Computed values

* SiO₂-on-silicon system with (001) substrate orientation, Si atom (bonded to 4 O at 1.61 to 1.63 Å; 3.0 Å from the defect's centre; 5.3 Å into the amorphous SiO2 from the interface) at a Si dangling bond (backed by three O) (charge 0; spin moment 1 μB; 3.1 Å into the amorphous SiO2 from the interface) in a stack: PBEsol ΔSCF on HSE06 geometries (remark: atoms' shifts narrowly missed their lab check; one small model of the interface; the frozen core made Si's shifts 12% too large in test molecules) initial-state Si 2p binding energy shift relative to the same atom in the defect-free structure 0.02 eV, screening part of the defect-induced Si 2p core-level shift (same atom, with vs. without the defect) -0.07 eV